Computed values

monoclinic HfO2 in P21/c, Si on Hf's site next to Zr on Hf's site, charge -1, spin 1/2, about C1 symmetry, nucleus: O with 3 Hf at 2.07 to 2.13 Å, 2.75 Å from the atom with the most spin by HSE06 hybrid DFT -> ¹⁷O principal hyperfine coupling constant (smallest in magnitude) -41.6 MHz, oxygen-17 hyperfine interaction tensor eigenvalue with the middle absolute value -41.8 MHz, ¹⁷O principal hyperfine coupling constant (largest in magnitude) -56.2 MHz, core contribution to the ¹⁷O Fermi contact term 3.07 MHz